{"compound": "Ti2MnO6", "space_group": "Cmmm", "method": "r²SCAN", "formation energy [eV per atom]": -2.9}
{"compound": "Mn3Pd6Bi", "space_group": "P21/m", "method": "r²SCAN", "volume [Å³ per atom]": 16}
{"compound": "Nb8PbO21 (1 0 -1)", "space_group": "P2/c", "method": "r²SCAN", "surface energy [J/m²]": 0.8}
{"compound": "Ba8SiO6 (0 0 1)", "space_group": "I4/mmm", "method": "r²SCAN", "adsorption energy of whole CH4 in r2SCAN [eV]": -0.09}